First-principles data

crystal	system	method	remark	O 1s chemical shift in binding energy, referenced to the average of all O sites in the defect-free film [eV]
low-density non-crystalline InGaZnO4 (mass density 4.75 g/cm³)	O atom (of a hydroxyl; neighbours Zn at 2.09 Å (which has 4 O), Zn at 2.11 Å (4 O), In at 2.26 Å (6 O); H at 0.975 Å; 0.98 Å from the defect) at interstitial H (charge +1; as a hydroxyl; nearest metals Zn at 2.4 Å, In at 2.5 Å, Zn at 2.6 Å, Ga at 3.3 Å and Ga at 3.7 Å)	r²SCAN ΔSCF	a learned potential made the glass; without the cell's charged background, about 0.2 eV higher per unit of positive charge	1.52